DFT results

| compound | symmetry | theory | result |
|---|---|---|---|
| La₅Mg₄Zn₄ | I4/m | r²SCAN | C16 4.2 GPa |
| La₂CuSb₄ | P4̄m2 | r2SCAN+rVV10 | calculated energy band gap 0.00 eV |
| Co2NiPtN | P4/mmm | r²SCAN | mean Bader atomic volume of cobalt 9.2 Å3; mean Bader atomic volume of nickel 9.4 Å3; mean Bader atomic volume of platinum 18.8 Å3; mean Bader atomic volume of nitrogen 8.0 Å3 |
| C10H12CuN8O | P-1 | HSE06 | max abs(m) in Cu atomic spheres 0.69 μ_B |
| Y₃Ni₂Zn | P4/mmm | r²SCAN | formation energy per atom -0.34 eV/atom |
| BaSrPd4Si2 | P-6m2 | r²SCAN | Drude plasma frequency 5.82 eV; rms electron group velocity at E_F 7.48 ×10⁵ m/s; bulk resistivity × electron mean free path 11.8 ×10⁻¹⁶ Ω m²; smallest principal plasma frequency 0.93 eV; maximum Drude plasma frequency 7.10 eV; ρ × λ (best axis) 8.03 ×10⁻¹⁶ Ω m² |
| NiIr₅ | Cm | r²SCAN | mean atomic volume 13.8 Å3/atom |
| SrMg₄Sn₃ | P4/mmm | r²SCAN | N_4d(E_F) of Sr in states/(eV·Sr atom) 0.12; N_5s(E_F) of Sn in states/(eV·Sn atom) 0.012; N_5p(E_F) of Sn in states/(eV·Sn atom) 0.17 |
| Rb2BaZn2S4 | C2/m | r2SCAN+rVV10 | density of states effective mass for electrons 0.32 m0; effective conduction band density of states (300 K) 4.6e+18 cm⁻³; energy separation between the two lowest conduction bands 0.59 eV; hole effective mass m_h* 1.3 m0; valence band DOS mass 3.0 m0; N_V (300 K) 1.3e+20 cm⁻³ |
| Cr₄CP₂ | P6̄2m | r²SCAN | principal component of the electric field gradient at the carbon site -1.01 ×10²¹ V/m²; asymmetry parameter η of the C EFG tensor 1 |
| Cu₃Au₈ | C2/m | r²SCAN | mean Bader atomic volume of copper 11.4 Å3; mean Bader atomic volume of gold 17.8 Å3 |
| AgScGeS₃ | Pnma | r²SCAN | CBM effective mass 0.52 m0 |